First-principles data

melt-quenched amorphous InGaZnO<sub>4</sub> (quench rate 270 K/ps), In atom (bonded to 5 O; 3.39 Å from the defect) at an O vacancy holding one H (charge +1; as H on metal; the missing O was bonded to 1 In, 1 Ga and 2 Zn; nearest metals Zn at 1.6 Å, In at 2.2 Å, Zn at 2.6 Å, Ga at 3.1 Å and In at 3.4 Å)
functional: r2SCAN
remark: not checked against measurements; a learned potential made the glass; includes a lasting rearrangement of the glass; without the cell's charged background, about 0.2 eV higher per unit of positive charge; with the core hole its sign may differ
initial-state In 1s binding-energy shift (relative to its element's mean in the defect-free film): 0.24 eV
initial-state In 1s binding-energy shift (relative to the same atom without the defect): -0.09 eV